## antimony telluride (Sb2Te3) (R-3m), uniaxial strain ε = +3% along [11-20]
DFT-HSE06 results
remark: doubtful: the step to a band edge, which was taken from another method's bands, may not hold here
calculated band gap: 0.00 eV
experimental value: unstrained Sb2Te3 (rhombohedral, R-3m): band gap 0.3 eV

## LiAgTaNbO6 (R3)
HSE06@PBE results
calculated band gap: 4.09 eV